| Formula | Space group | System | Theory | Remark | Apparent carrier conc. n_Hall at 295 K (from magnitude of avg. R_H) [×10²² cm⁻³] | Hall-effect mobility at 295 K per nm of carrier mean free path [cm²/(V s)] |
|---|---|---|---|---|---|---|
| C15 Al₂Ca | - | crystal structure from r2SCAN | r2SCAN + Boltzmann transport with a constant mean free path | this method missed its lab check | 1.96 | 2.72 |
| L12 TaIr3 | Pm-3m | r2SCAN structure | r2SCAN + spin-orbit coupling + Boltzmann transport with a constant mean free path | the same calculation in r2SCAN missed its lab check | 9.55 | 0.453 |
| B2 AuZn | - | crystal structure from r2SCAN | LAK + Boltzmann transport with a constant mean free path | the same calculation in r2SCAN missed its lab check; the lattice has imaginary phonons at 295 K in one or more functionals | 14.7 | 0.512 |
| LuZn₃ | Pnma | relaxed using the r2SCAN functional, b the shortest axis and c the longest | LAK + Boltzmann transport with a constant mean free path | the same calculation in r2SCAN missed its lab check | 2.15 | 1.79 |